When the neutral V_N defect (next to 2 Al, 2 In and 2 Sc) in ordered Sc0.4In0.2Al0.4N (Cm) (30-atom host supercell, chemical potentials taken from the elemental phases) is calculated with DFT-PBE, the defect formation enthalpy ΔHf is 2.7 eV. We ran PBE+D3(BJ) on a 2D slab of scandium(III) chloride (R-3) (1L) (remark: doubtful) and found that its harmonic mean of the directional hole effective masses is 0.858 m_0.